Simulation summary

Task: estimate the r2SCAN result for Sn2Rh (Cmce, No. 64).
Answer: mean Bader basin volume (Rh) 19.6 Å³ and mean Bader basin volume (Sn) 20.9 Å³